MgAl2O4 (space group Fd-3m), cleavage on the (111) plane, spinel structure, cut between atomic planes 0.58 Å apart, with Mg outermost on one side and Al on the other | PBEsol on rescaled r2SCAN geometries (remark: not checked against measurements; may depend on the slab's thickness) | rigid work of separation (both faces together, unrelaxed) 6.59 J/m²